DFT results

Within r²SCAN, Pt5Co3 (Cmmm, no. 65) is found to have a density of 17.1 g/cm³.
Within r²SCAN, Au4PdSr2Ge3 (P-4m2, no. 115) is found to have a density of 9.99 g/cm³.